Computed values

1. Mg_Hf substitution in the TiN(001)/amorphous HfO2/TiN(001) sandwich containing 5.2 extra O per nm², 3.1 Å from the electrode's outer plane at interface 1, in the amorphous HfO2, at a site bonded to 1 N + 7 O, 8.6×10¹³ per cm²: GGA-PBEsol (remark: one site in one model; includes a wider rearrangement of the stack; not checked against measurements) formation energy at the electrode's Fermi level (against hcp Mg and hcp Hf) 3.35 eV